MgY3O (Pm-3m) by r2SCAN → B0 74 GPa
HgInPSe (R3m) by QSGW → computed Eg 0.83 eV
tetragonal ordered Zn0.5Cd0.5O (P4/mmm, no. 123), +3.6% [001] uniaxial strain, lateral dimensions fixed by vdW-DF2 → lowest ω_opt(Γ) (< 0 if imaginary) -175.7 cm-1
rhombohedral SbInS3 (R3c, no. 161) by r2SCAN → lowest ω_opt(Γ) (< 0 if imaginary) 51.98 cm-1, average ε∞ 8.632, long-wavelength refractive index n∞ averaged over polarisation directions 2.938
AlYSn2 (I4/mmm), on the lattice of MgYSn2 by r2SCAN → basal-plane ρλ 12.80 10⁻¹⁶ Ω m², out-of-plane (c-axis) ρλ product 18.75 10⁻¹⁶ Ω m²
cubic calcium indium oxide (Fd-3m, no. 227), using the CaY2O4 cell parameters by r2SCAN (remark: without LO-TO splitting) → highest optical phonon frequency at Γ 525 cm-1
trigonal Cs2SrMnBr6 (P-3m1, no. 164) by LDA (remark: doubtful: it includes the strain energy of another functional's geometry) → E_form -1.77 eV/atom
rhombohedral HfNbCN (R3m, no. 160) by r2SCAN → E_form -1.27 eV/atom
Pb2AlNbO6 (Fm-3m) by HISS → computed Eg 4.21 eV
orthorhombic RuIrO4 (Cmmm, no. 65) by HSE06 → volume per atom 10.3 Å^3/atom
orthorhombic Ba2GeSe4 (Ama2, no. 40) by r2SCAN (remark: without LO-TO splitting) → highest optical phonon frequency at Γ 278 cm-1
rhombohedral Sc2In2AlN5 (R-3m, no. 166) by PET-OMat-S+D3(BJ) (machine-learned potential) → lowest ω_opt(Γ) (< 0 if imaginary) 91.62 cm-1, direction-averaged lattice contribution to the thermal conductivity at 300 K 8.496 W/(m K), κph(300 K) perpendicular to the c axis 9.091 W/(m K), c-axis lattice thermal conductivity at 300 K 7.307 W/(m K), directionally averaged lattice thermal conductivity at 300 K without isotope scattering 8.503 W/(m K)
rhombohedral Be2Mg2Se3Te (R3m, no. 160) by rSCAN (remark: doubtful) → conduction-band effective mass 0.38 m_0
InGa3P4 (P3m1), -1.2% biaxial strain in the (10-10) plane by GFN1-xTB (tight binding) → volume per atom 22.8 Å^3/atom
monoclinic ScSb2Se2S2Br (C2/m, no. 12), +2% strain applied along the [010] axis by DD-r2SCANH → computed Eg 1.90 eV
tetragonal Zn4SSeTe2 (P-42m, no. 111) by r2SCAN → orientationally averaged effective hole mass (harmonic average) 0.267 m_0
monoclinic CsAlSe3 (Cc, no. 9), +1.6% equibiaxial strain in (001), other strain components zero by HSE06 → computed minimum direct energy gap 2.923 eV
triclinic Co3Pt6Ni2Pd (P-1, no. 2) by vdW-DF-cx → electronic density of states near the Fermi level (within about 0.4 eV) 1.288 states/eV per atom, spin polarization near EF -55.93 %, maximum spin magnetic moment on a single atom 1.917 μ_B
orthorhombic Hf5SnSe12 (F222, no. 22) by SG4 (remark: doubtful: the cell and its end members may not have kept one structure) → E_mix (ref. SnSe2 and HfSe2, both Fdd2) 26.72 meV/atom
trigonal SrInBi (P3m1, no. 156) by r2SCAN → volumetric mass density 6.461 g cm⁻³, mean nearest-neighbour (NN) spacing 3.169 angstrom, lattice parameter a 4.739 angstrom, c-axis length 5.438 angstrom, mean distance between the bismuth site and the 6 closest atoms 3.230 angstrom
tetragonal TiCu2Al2 (I4/mmm, no. 139) by r2SCAN (remark: without LO-TO splitting) → highest optical phonon frequency at Γ 348 cm-1
rhombohedral Y5AlSb6 (R3, no. 146), using the In5AlSb6 cell parameters by PBEsol → computed Eg 0.93 eV
monoclinic ordered PtSe0.75S1.25 (Pm, no. 6) by rVV10 → VRH shear modulus G 22.82 GPa, polycrystalline Young's modulus (Hill) 59.25 GPa, maximum zone-centre phonon frequency ω_max of the modelled cell 318.2 cm-1, E_mix (ref. PtS2 and PtSe2, both R-3m) 5.131 meV/atom, Voigt-Reuss-Hill Poisson ratio ν_VRH 0.298
rhombohedral Mg2HgZn2Te5 (R3m, no. 160), at 0.5 GPa by r2SCAN (remark: without LO-TO splitting) → highest optical phonon frequency at Γ 288 cm-1